Simulation summary

RbFeVSe3 in P21/m by r²SCAN → Fe magnetic moment 3.27 μ_B, V magnetic moment -1.79 μ_B
potassium tetraiodozincate (K2ZnI4) in P21, no. 4 by r2SCAN+rVV10 → EFG tensor eigenvalue V_zz for Zn 0.58 ×10²¹ V/m², zinc electric field gradient (EFG) asymmetry parameter 0.70, Zn NQCC (absolute value) 1.71 MHz, highest-frequency Zn NQR line 0.475 MHz
Sc2Co5P3 in Cmc21 by r²SCAN → NN Co–P separation 2.19 Å, NN Sc–P separation 2.55 Å, NN Sc–Co separation 2.66 Å
Ba2Br2CdO2 in C2/m, no. 12 by HSE06 → calculated bandgap energy 4.76 eV
Bi4Rh6Sr in P-6m2, no. 187 by r²SCAN → EFG tensor eigenvalue V_zz for Sr -1.49 ×10²¹ V/m², strontium electric field gradient (EFG) asymmetry parameter 0.00, Sr NQCC (absolute value) 11.0 MHz, highest-frequency Sr NQR line 1.83 MHz
AgLa3S7Sn in P63, no. 173 by r²SCAN → average partial charge on silver by Bader partitioning 0.25 e, average partial charge on lanthanum by Bader partitioning 1.96 e, average partial charge on tin by Bader partitioning 1.60 e, average partial charge on sulfur by Bader partitioning -1.10 e
Ba2Zn3F10 in C2/m by HSE06 → calculated bandgap energy 7.01 eV
Au4MgSc3 in R-3m, no. 166 by r²SCAN → mean Sc Bader volume 10.8 Å3, mean Mg Bader volume 6.2 Å3, mean Au Bader volume 28.3 Å3
Pd2InS3 in P-3m1 by r²SCAN → mean Pd Bader volume 16.3 Å3, mean In Bader volume 19.5 Å3, mean S Bader volume 20.7 Å3
Fr2O4Pu in I4/mmm, no. 139 by r2SCAN+U → mean Fr Bader volume 38.2 Å3, mean Pu Bader volume 13.9 Å3, mean O Bader volume 15.0 Å3
ordered CrSe1.5S0.5 in P3m1, no. 156 by r2SCAN+rVV10 → elastic modulus c11 129 GPa, elastic modulus c12 38.1 GPa, elastic modulus c13 13.4 GPa, elastic modulus c33 35.6 GPa, elastic modulus c44 7.7 GPa, elastic modulus c14 0.5 GPa
F6Li2MnPb in R3, no. 146 by r2SCAN+U → mean Li Bader volume 2.9 Å3, mean Pb Bader volume 19.7 Å3, mean Mn Bader volume 10.8 Å3, mean F Bader volume 13.6 Å3
Cl6Fr2Mo in Fm-3m, no. 225 by r2SCAN+U+rVV10 → EFG tensor eigenvalue V_zz for Fr 3.13 ×10²¹ V/m², francium electric field gradient (EFG) asymmetry parameter 0.00, EFG tensor eigenvalue V_zz for Mo 15.6 ×10²¹ V/m², molybdenum electric field gradient (EFG) asymmetry parameter 0.00, Mo NQCC (absolute value) 8.30 MHz, highest-frequency Mo NQR line 2.49 MHz
Cu2LaO4S2Sb2 in I4/mmm, no. 139 by r2SCAN+rVV10 → CIELAB lightness L* 57, color coordinate a* 1, CIE 1976 b* coordinate 3, CIE 1976 a,b chroma 3
PbO2 in I4/m by r²SCAN → average partial charge on lead by Bader partitioning 2.15 e, average partial charge on oxygen by Bader partitioning -1.07 e
Au4CuYZn2 in R-3m, no. 166 by r²SCAN → shear modulus of elasticity 28.5 GPa, Young's modulus E 78.7 GPa, Poisson's ratio 0.38, density ρ 12.6 g/cc, incompressibility K 109 GPa, universal anisotropy 2.9